| Compound | Space group | System | observed | Method | Remark | Result |
|---|---|---|---|---|---|---|
| Mn-Ni compound MnNi₅ | P2/m | - | - | r2SCAN meta-GGA | - | computed band gap 0.0 eV |
| ordered PtBr₁.₅Cl₀.₅ | P2₁ | - | - | r2SCAN meta-GGA | - | average volume per atom 28 Å³/atom |
| AuCu3-type UAl₃ | - | - | formation enthalpy -114.3 kJ/mol, or -0.2962 eV/atom | r2SCAN meta-GGA | - | enthalpy of formation -0.3 eV atom⁻¹ |
| CsCaAs | P63/mmc | (10-11) surface | - | r²SCAN+rVV10 | - | IP 2.2 eV |
| PbAsO3Cl | R-3 | (0001) surface | - | HSE06, with the vacuum from r²SCAN+rVV10 | - | HSE06 ionization potential 8.01 eV; HSE06 electron affinity of the most stable surface 3.68 eV |
| Al on GaP(110) | - | - | - | DFT (PBEsol) | - | work of separation per unit area 2.07 J/m2; slope parameter S 0.083 |
| Th₃Ni₄I (thorium nickel iodide) | P6̄m2 | - | - | r²SCAN+rVV10 | - | area fraction of the dominant facet family in the Wulff shape 54 %; equilibrium crystal shape (ECS) elongation 1 |
| Au-Ga compound Au₅Ga | P6₃/mcm | - | - | r2SCAN meta-GGA | - | magnetization M 0.0 μB/atom |
| HoOF | P4̄3m | - | - | r2SCAN meta-GGA | 4f moments left out | magnetization M 0.0 μB/atom |
| ThNi2H2 | P6/mmm | - | - | r²SCAN+rVV10 | - | magnetization M 0.0 μB/atom |
| ordered K₁.₅Na₀.₅CrO₄ | P3̄m1 | - | density 2.767 g/cm³ (hexagonal) | r2SCAN meta-GGA | - | crystallographic density D_x 2.82 g/cm3; ΔE vs. competing phases -9 meV atom⁻¹; E_coh 4.52 eV atom⁻¹ |
| Ca₃O(OH)₄ | R3̄m | - | - | HSE06 hybrid DFT | - | computed direct band gap 5.67 eV |